Simulation summary

formula & symmetry & system & theory & remark & substitution energy E$_{sub}$ [eV] \\
\hline
chalcopyrite CdGeAs2 & I-42d & Te substituting for As, 1 in 16 & MS0 & doubtful: it includes the strain energy of another functional's geometry & 0.61 \\
Ge1 O5 Sr3 & I4/mcm, tetragonal & B atom occupying a Ge lattice site, substitution level 1/4 & SevenNet-0 (machine-learned potential) & - & -0.70 \\
Ag2HgSnSe4 & Pmn21 & Si substituting for Sn, 1 in 4 & MACE-MPA-0 (machine-learned potential) & - & -0.14 \\
F1 K1 O6 Te3 & R$\bar{3}$, rhombohedral & Ba atom occupying a K lattice site, substitution level 1/4 & r2SCAN+D4+SOC & - & -0.96 \\
Cl3 Cs1 Sr1 & P4/mbm, tetragonal & I atom occupying a Cl lattice site (2-fold site), substitution level 1/18 & HSE & - & 1.05 \\
Ba1 F4 Mg1 & Cmc2$_{1}$, orthorhombic & Zn atom occupying a Mg lattice site, substitution level 1/4 & r²SCAN & - & 3.67 \\
B4 Co4 Fe3 Ni1 & Cmm2, orthorhombic & Mn atom occupying a Fe lattice site (next to 4 B, 8 Co, 1 Fe and 2 Ni), substitution level 1/9 & GGA-PBEsol & - & -0.05 \\
As1 Ge1 Ru2 Sr1 & I4mm, tetragonal & Cu atom occupying a Ru lattice site, substitution level 1/10 & r²SCAN & - & 0.64 \\